Computed values

compound & space group & system & method & ΔH$_{f}$ [eV per atom] \\
\hline
SrCo$_{3}$O$_{6}$ (strontium cobalt oxide) & #12 & - & r²SCAN+U & -1.62 \\
CsLi$_{2}$Cl$_{3}$ (cesium lithium chloride) & #60 & - & r²SCAN+rVV10 & -2.20 \\
intermetallic Ca$_{6}$YIr$_{2}$ & #15 & - & r²SCAN & -0.37 \\
Sr$_{4}$Ni$_{11}$O$_{25}$ (strontium nickel oxide) & #2 & - & r²SCAN+rVV10 & -1.45 \\
NaMnP (sodium manganese phosphide) & #129 & - & r²SCAN+rVV10 & -0.70 \\
MoRe$_{5}$B$_{2}$ (molybdenum rhenium boride) & #8 & no spin & r²SCAN & -0.23 \\
CsRb$_{2}$KS$_{4}$ (cesium rubidium potassium sulfide) & #5 & - & r²SCAN+rVV10 & -1.10 \\
intermetallic Y$_{3}$Tl & #221 & - & r²SCAN & -0.25 \\
FeGa$_{3}$O$_{6}$ (iron gallium oxide) & #6 & - & r²SCAN & -1.91 \\
intermetallic Ba$_{5}$Pd$_{5}$Pt & #38 & - & r²SCAN & -0.62 \\
LiCoIn2 & Fm-3m & - & r²SCAN & -0.07 \\
CuMn$_{2}$S$_{4}$ (copper manganese sulfide) & #227 & - & r²SCAN & -0.79 \\